Crystal, Space group, System, Functional, Result
rhombohedral K₃RbBeAs₂, "R3m, rhombohedral", -, PBEsol, volume per atom 34.4 A^3/atom
rhombohedral TaS₂ (tantalum disulphide), "R3̄m, rhombohedral", -, vdW-DF2, lowest ω_opt(Γ) (< 0 if imaginary) 175.2 cm^-1
GaN (gallium mononitride), -, (112̄0)-plane biaxial strain: +2%, r2SCAN, energy difference ΔE with respect to the unstrained lattice 11.37 meV atom⁻¹; ⟨σ∥⟩ (tension positive) 7.882 GPa
monoclinic Hf₂SnBiSb₂, "Cm, monoclinic", -, HSE03, volume per atom 24.4 A^3/atom